DFT (PBEsol) run on KBa2BiO5 (010) surface (space group Immm), t_film = 12.9 Å finished: E_vac − E_CBM = 3.91 eV